Within PBEsol (partly with r2SCAN force constants) + T-matrix and Boltzmann transport, F on P's site in zinc-blende BP (F-43m) (neutral, F relaxed off the site, 1e20 defects/cm³) (remark: the same calculation in r2SCAN missed its lab check; from a small supercell, whose images affect the defect strongly) is found to have a lattice thermal conductivity at 300 K (with only the defect's mass change) of 424 W/(m K) and a lattice thermal conductivity at 300 K (with only the defect's force-constant change) of 131 W/(m K).
Within r2SCAN + T-matrix and Boltzmann transport, Ti on Al's site in zinc-blende AlP (F-43m) (charge +1, no free-carrier scattering, 1e20 defects/cm³) (remark: this method missed its lab check on dopants that give free carriers) is found to have a lattice thermal conductivity at 300 K (with only the defect's mass change) of 84.2 W/(m K).